With PBEsol, we obtain for Ta3Ge4Si2 (No. 5) an E_f of -0.39 eV/atom.
Calculations on SnTiSi2O8 (No. 156) with SevenNet-l3i5 (machine-learned potential) (remark: doubtful: the cell and its end members may not have kept one structure) yield an energy of mixing ΔE_mix (reference states: TiSi3O8 and TiSn3O8, both in space group P3m1) of 2.012 meV atom⁻¹.